a-InGaO (In:Ga = 3:1), In atom (bonded to 5 O; to 6 O without the defect; 2.49 Å from the defect) at an O vacancy (charge +2; the missing O was bonded to 2 In and 1 Ga; nearest metals Ga at 2.1 Å, In at 2.5 Å, In at 2.7 Å, In at 3.1 Å and In at 3.2 Å) by r2SCAN (remark: not checked against measurements; a learned potential made the glass; without the cell's charged background, about 0.2 eV higher per unit of positive charge; with the core hole its sign may differ) → In 1s XPS binding energy shift (initial-state approximation) referenced to the mean of all In sites in the defect-free film -0.15 eV, In 1s binding energy shift in the initial-state approximation, relative to the same atom without the defect 0.05 eV
a-InGaO (In:Ga = 1:1), In atom (with a share of the trapped electrons; neighbours O at 2.18, 2.22, 2.31, 2.40 and 2.51 Å; nearest metal Ga at 2.86 Å; 1.98 Å from the defect) at an O vacancy with one H 2.1 Å away (charge -1; as H on metal; the missing O was bonded to 2 In and 1 Ga; the metals nearest to the vacant site are Ga at 1.6 Å, In at 2.0 Å, In at 2.2 Å, In at 3.7 Å and Ga at 3.7 Å) by r2SCAN (remark: not checked against measurements; a learned potential made the glass; it may ionize in a larger cell; metals trap two of the electrons, and in HSE06 such forms are almost never as stable as charge +1; without the cell's charged background, about 0.2 eV higher per unit of positive charge; with the core hole its sign may differ) → In 1s XPS binding energy shift (initial-state approximation) referenced to the mean of all In sites in the defect-free film 0.38 eV, In 1s binding energy shift in the initial-state approximation, relative to the same atom without the defect 0.22 eV
a-InGaZnO (In:Ga:Zn = 3:2:1), In atom (bonded to 6 O; 3.57 Å from the defect) at an O vacancy holding one H (charge -1; as H on metal; the missing O was bonded to 1 In, 1 Ga and 1 Zn; nearest metals In at 1.7 Å, Ga at 1.8 Å, Ga at 2.7 Å, Ga at 3.1 Å and In at 3.7 Å) by r2SCAN (remark: not checked against measurements; a learned potential made the glass; metals trap two of the electrons, and in HSE06 such forms are almost never as stable as charge +1; includes a lasting rearrangement of the glass; without the cell's charged background, about 0.2 eV higher per unit of positive charge; with the core hole its sign may differ) → In 1s XPS binding energy shift (initial-state approximation) referenced to the mean of all In sites in the defect-free film 0.07 eV, In 1s binding energy shift in the initial-state approximation, relative to the same atom without the defect 0.06 eV
amorphous In-Ga-Zn oxide (In:Ga:Zn = 4:1:1), In atom (bonded to 5 O; 2.58 Å from the defect) at interstitial H (charge -1; as a hydroxyl; nearest metals Ga at 2.5 Å, Ga at 2.5 Å, In at 2.6 Å, In at 2.7 Å and In at 2.8 Å) by r2SCAN (remark: not checked against measurements; a learned potential made the glass; the structure isn't a minimum in HSE06; metals trap two of the electrons, and in HSE06 such forms are almost never as stable as charge +1; without the cell's charged background, about 0.2 eV higher per unit of positive charge; with the core hole its sign may differ) → In 1s XPS binding energy shift (initial-state approximation) referenced to the mean of all In sites in the defect-free film 0.45 eV, In 1s binding energy shift in the initial-state approximation, relative to the same atom without the defect 0.41 eV
a-InGaZnO (In:Ga:Zn = 2:1:3), In atom (bonded to 5 O; to 6 O without the defect; 2.50 Å from the defect) at an O vacancy holding one H (charge +1; as H on metal; the missing O was bonded to 2 In and 2 Zn; nearest metals Zn at 1.8 Å, In at 2.0 Å, In at 2.5 Å, Zn at 2.7 Å and In at 3.5 Å) by r2SCAN (remark: not checked against measurements; a learned potential made the glass; without the cell's charged background, about 0.2 eV higher per unit of positive charge; with the core hole its sign may differ) → In 1s XPS binding energy shift (initial-state approximation) referenced to the mean of all In sites in the defect-free film 0.25 eV, In 1s binding energy shift in the initial-state approximation, relative to the same atom without the defect 0.36 eV
a-InGaZnO (In:Ga:Zn = 5:1:3), In atom (bonded to 5 O; 3.96 Å from the defect) at interstitial H (charge -1; as H on metal; nearest metals In at 1.8 Å, In at 1.9 Å, Zn at 2.7 Å, Zn at 3.4 Å and In at 3.4 Å) by r2SCAN (remark: not checked against measurements; a learned potential made the glass; usually not the lowest form at this charge; includes a lasting rearrangement of the glass; without the cell's charged background, about 0.2 eV higher per unit of positive charge; with the core hole its sign may differ) → In 1s XPS binding energy shift (initial-state approximation) referenced to the mean of all In sites in the defect-free film -0.12 eV, In 1s binding energy shift in the initial-state approximation, relative to the same atom without the defect 0.05 eV
amorphous In-Ga-Zn oxide (In:Ga:Zn = 1:2:1), In atom (with a share of the trapped electrons; neighbours O at 2.06, 2.14, 2.26 and 2.35 Å; nearest metal Ga at 2.60 Å; 3.8 Å from the defect) at interstitial H (charge -1; as a hydroxyl; nearest metals Zn at 2.3 Å, Zn at 2.4 Å, Zn at 2.6 Å, Ga at 2.8 Å and Ga at 3.5 Å) by r2SCAN (remark: not checked against measurements; a learned potential made the glass; metals trap two of the electrons, and in HSE06 such forms are almost never as stable as charge +1; includes a lasting rearrangement of the glass; without the cell's charged background, about 0.2 eV higher per unit of positive charge; with the core hole its sign may differ) → In 1s XPS binding energy shift (initial-state approximation) referenced to the mean of all In sites in the defect-free film 0.17 eV, In 1s binding energy shift in the initial-state approximation, relative to the same atom without the defect 0.25 eV
a-InGaZnO (In:Ga:Zn = 5:1:6), In atom (bonded to 6 O; 3.82 Å from the defect) at interstitial H (charge -1; as H on metal; nearest metals Zn at 1.6 Å, Zn at 1.9 Å, In at 2.0 Å, Zn at 2.2 Å and In at 3.4 Å) by r2SCAN (remark: not checked against measurements; a learned potential made the glass; usually not the lowest form at this charge; without the cell's charged background, about 0.2 eV higher per unit of positive charge; with the core hole its sign may differ) → In 1s XPS binding energy shift (initial-state approximation) referenced to the mean of all In sites in the defect-free film -0.20 eV, In 1s binding energy shift in the initial-state approximation, relative to the same atom without the defect 0.00 eV